Sr2In2Sn3 (space group C2/m, monoclinic) / DFT-r2SCAN (remark: metallic, and in good metals electrons carry most of the heat) / bulk over shear modulus: 1.83 / longitudinal sound speed: 3.39 km/s / transverse sound speed: 1.91 km/s / mean sound speed: 2.12 km/s / Debye temperature: 203 K / minimum lattice thermal conductivity: 0.41 W/(m K)
Ti4CuAu3 (space group P4mm, tetragonal) / DFT-r2SCAN (remark: metallic, and in good metals electrons carry most of the heat) / bulk over shear modulus: 2.29 / longitudinal sound speed: 4.74 km/s / transverse sound speed: 2.49 km/s / mean sound speed: 2.79 km/s / Debye temperature: 328 K / minimum lattice thermal conductivity: 0.84 W/(m K)
half-Heusler ScPdSb (space group F-43m, cubic) / DFT-r2SCAN / bulk over shear modulus: 2.15 / longitudinal sound speed: 4.98 km/s / transverse sound speed: 2.67 km/s / mean sound speed: 2.98 km/s / Debye temperature: 320 K / minimum lattice thermal conductivity: 0.75 W/(m K)
C13H13CuN3O3 (space group P21) / r²SCAN+rVV10 / bulk over shear modulus: 2.21 / longitudinal sound speed: 3.56 km/s / transverse sound speed: 1.89 km/s / mean sound speed: 2.12 km/s / Debye temperature: 294 K / minimum lattice thermal conductivity: 0.89 W/(m K)
Sc2HfGa9 (space group P4/mmm) / DFT-r2SCAN (remark: metallic, and in good metals electrons carry most of the heat) / bulk over shear modulus: 2.57 / longitudinal sound speed: 4.30 km/s / transverse sound speed: 2.18 km/s / mean sound speed: 2.44 km/s / Debye temperature: 283 K / minimum lattice thermal conductivity: 0.73 W/(m K)
MoCoPt6 (space group C2/m, monoclinic) / DFT-r2SCAN (remark: metallic, and in good metals electrons carry most of the heat) / bulk over shear modulus: 2.59 / longitudinal sound speed: 4.62 km/s / transverse sound speed: 2.33 km/s / mean sound speed: 2.62 km/s / Debye temperature: 317 K / minimum lattice thermal conductivity: 0.86 W/(m K)
Zr4Rh2N (space group Fd-3m) / DFT-r2SCAN (remark: metallic, and in good metals electrons carry most of the heat) / bulk over shear modulus: 2.66 / longitudinal sound speed: 5.68 km/s / transverse sound speed: 2.84 km/s / mean sound speed: 3.19 km/s / Debye temperature: 369 K / minimum lattice thermal conductivity: 0.96 W/(m K)
Mg2SnS (space group R-3m, rhombohedral) / DFT-r2SCAN (remark: metallic, and in good metals electrons carry most of the heat) / bulk over shear modulus: 1.56 / longitudinal sound speed: 5.35 km/s / transverse sound speed: 3.15 km/s / mean sound speed: 3.49 km/s / Debye temperature: 376 K / minimum lattice thermal conductivity: 0.85 W/(m K)
Ge7Si9 (space group Pm) / DFT-r2SCAN / bulk over shear modulus: 1.35 / longitudinal sound speed: 6.78 km/s / transverse sound speed: 4.14 km/s / mean sound speed: 4.57 km/s / Debye temperature: 491 K / minimum lattice thermal conductivity: 1.1 W/(m K)
Cs2Sc2Sb2S (space group I4/mmm, tetragonal) / r²SCAN+rVV10 (remark: metallic, and in good metals electrons carry most of the heat) / bulk over shear modulus: 1.77 / longitudinal sound speed: 3.41 km/s / transverse sound speed: 1.94 km/s / mean sound speed: 2.16 km/s / Debye temperature: 199 K / minimum lattice thermal conductivity: 0.39 W/(m K)
RhSbS (space group P213, cubic) / DFT-r2SCAN / bulk over shear modulus: 1.61 / longitudinal sound speed: 5.60 km/s / transverse sound speed: 3.26 km/s / mean sound speed: 3.62 km/s / Debye temperature: 406 K / minimum lattice thermal conductivity: 0.96 W/(m K)
ScCo2NiB (space group P4/mmm) / DFT-r2SCAN (remark: metallic, and in good metals electrons carry most of the heat) / bulk over shear modulus: 1.73 / longitudinal sound speed: 6.35 km/s / transverse sound speed: 3.63 km/s / mean sound speed: 4.03 km/s / Debye temperature: 530 K / minimum lattice thermal conductivity: 1.5 W/(m K)
NiCuSn2 (space group P-3m1, trigonal) / DFT-r2SCAN (remark: metallic, and in good metals electrons carry most of the heat) / bulk over shear modulus: 2.31 / longitudinal sound speed: 4.48 km/s / transverse sound speed: 2.35 km/s / mean sound speed: 2.63 km/s / Debye temperature: 300 K / minimum lattice thermal conductivity: 0.75 W/(m K)
Ba4TiAs4 (space group P-43n, cubic) / r²SCAN+rVV10 / bulk over shear modulus: 2.19 / longitudinal sound speed: 3.71 km/s / transverse sound speed: 1.98 km/s / mean sound speed: 2.21 km/s / Debye temperature: 203 K / minimum lattice thermal conductivity: 0.41 W/(m K)
Sc2Ir4GaSi3 (space group P-4m2) / DFT-r2SCAN (remark: metallic, and in good metals electrons carry most of the heat) / bulk over shear modulus: 4.40 / longitudinal sound speed: 4.93 km/s / transverse sound speed: 2.06 km/s / mean sound speed: 2.33 km/s / Debye temperature: 275 K / minimum lattice thermal conductivity: 0.79 W/(m K)
CaLaCr2O6 (space group Pmn21, orthorhombic) / r²SCAN+U / bulk over shear modulus: 2.07 / longitudinal sound speed: 7.47 km/s / transverse sound speed: 4.05 km/s / mean sound speed: 4.52 km/s / Debye temperature: 602 K / minimum lattice thermal conductivity: 1.7 W/(m K)